First-principles data

When Rb3AgCl4 (Pm-3m) is calculated with LDA (remark: doubtful: the cell and its end members may not have kept one structure), the energy of mixing from RbCl and AgCl in the Fm-3m structure is 123.4 meV/atom.